Simulation summary

Formula  Symmetry  Case  Theory  Result
gamma-trititanium pentaoxide  -  -  r2SCAN  DOS within ~0.4 eV of EF 0.673 states/eV per atom
cubic Co3Ga  Fm-3m  Ir substitutional on Co (Ir_Co) (next to 8 Co), 1/24 substitution  r2SCAN  DOS within ~0.4 eV of EF 0.843 states/eV per atom; near-EF spin polarization -64.22 %; largest single-site spin moment (m_max) 2.057 μB